Task: estimate the B2GP-PLYP-D3(BJ)//ωB97X-D3(BJ) result for gaseous SiH2(nPr) (name: dihydrido(propyl)silicon).
Answer: electron affinity E(optimized neutral) − E(optimized anion) 1.11 eV

Q: What does ωB97X-D3(BJ) give for the TiF4 + SiH2I2 → TiF3I + SiH2FI TS (ligand exchange, gas phase) (singlet path)?
A: The breaking Ti–F bond length is 2.07 angstrom, the Mayer bond order of the scissile titanium–fluorine bond is 0.33, the breaking Si–I bond length is 2.72 angstrom, the Mayer bond order of the scissile silicon–iodine bond is 0.60, the d(Ti–I) of the forming bond is 2.67 angstrom and the Mayer bond index for the forming Ti-I bond is 0.82.